{"formula": "Y2P2Se6", "sg": "P21", "case": "no spin", "xc": "r2SCAN+rVV10", "formation energy [eV per atom]": -1.06}
{"formula": "protactinium ruthenium boride (PaRu3B)", "sg": "Pm-3m", "case": "(100) slab", "xc": "DFT-r2SCAN", "surface energy [J/m²]": 2.36}
{"formula": "SrCoN", "sg": "Cmcm", "xc": "DFT-r2SCAN", "formation energy [eV per atom]": -0.56}
{"formula": "iron titanium nitride (Fe3TiN4)", "sg": "I-42m", "xc": "DFT-PBEsol", "volume [Å³ per atom]": 9.7}
{"formula": "NiAuSn2Bi4 intermetallic", "sg": "P21/m", "xc": "r2SCAN+rVV10", "formation energy [eV per atom]": -0.05}
{"formula": "Sn2SiO4", "sg": "P42/mbc", "xc": "r2SCAN+rVV10", "density [g/cm³]": 5.82, "energy above competing phases [meV/atom]": 145, "cohesive energy [eV/atom]": 5.31}
{"formula": "hexagonal FeInO3", "sg": "P63/mmc", "xc": "DFT-r2SCAN", "magnetisation with spins free to turn [T]": 0.00, "net moment per magnetic atom with spins free to turn [μB]": 0.00}
{"formula": "gallium tin arsenide (GaSn3As5)", "sg": "P1", "xc": "r2SCAN+rVV10", "volume [Å³ per atom]": 26.4}